r2SCAN predicts that Li2Cr2CO2 [R-3m] has a theoretical density of 4.46 g/cm3, an energy relative to competing phases of 90 meV/atom and an E_coh of 4.75 eV atom⁻¹.
PBEsol predicts that GaN: GaN with 1 F, 1 N and 1 Si added, and 1 Ga removed, structure 91cff5 has an E − E_initial of -1.03 eV.
r2SCAN+rVV10 gives La3SbAs2 [P4/nmm] a net magnetization of 0.00 Bohr magnetons per atom.
r2SCAN+rVV10 predicts that NbO2Br [Pnma] has a calculated E_g of 1.97 eV.